Hf3TiS8 in R-3m; TASK; calculated E_gap 1.4 eV
rutile HfO₂; HSE06@PBE; calculated E_gap 5.8 eV [measured: HfO2 (phase not stated): band gap = 5.6 eV (approximate, gate dielectric)]
lithium yttrium iodide (LiYI₄) in P2/m, #10; DD-PBE0; calculated E_gap 3.8 eV
Hf-Ta-Ni compound Hf₂TaNi in P4/mmm, #123, (110) facet, 13.2 Å film; HSE06; calculated E_gap 0.0 eV